When In4As3P [P-43m, #215] is calculated with r2SCAN+rVV10, the average linear thermal expansion coefficient at 1000 K is 5.5 ppm/°C and the average linear thermal expansion coefficient at 1300 K is 5.5 ppm/°C.
When Ca3Mo2O7 [Cc, #9] is calculated with r2SCAN+U, the average linear thermal expansion coefficient at 100 K is 2.8 ppm/°C, the average linear thermal expansion coefficient at 200 K is 6.1 ppm/°C, the average linear thermal expansion coefficient at 300 K is 7.6 ppm/°C, the average linear thermal expansion coefficient at 400 K is 8.3 ppm/°C, the average linear thermal expansion coefficient at 500 K is 8.7 ppm/°C and the average linear thermal expansion coefficient at 700 K is 9.1 ppm/°C.
We ran DFT (r2SCAN) on Nb3AsTe3 [P6_3/m, #176] and found that its average linear thermal expansion coefficient at 100 K is 7.5 ppm/°C, its average linear thermal expansion coefficient at 200 K is 9.8 ppm/°C, its average linear thermal expansion coefficient at 300 K is 10.4 ppm/°C, its average linear thermal expansion coefficient at 400 K is 10.7 ppm/°C, its average linear thermal expansion coefficient at 500 K is 10.9 ppm/°C and its average linear thermal expansion coefficient at 700 K is 11.1 ppm/°C.
When Ti3Cu3O [Fd-3m, #227] is calculated with DFT (r2SCAN), the average linear thermal expansion coefficient at 1000 K is 10.0 ppm/°C and the average linear thermal expansion coefficient at 1300 K is 9.8 ppm/°C.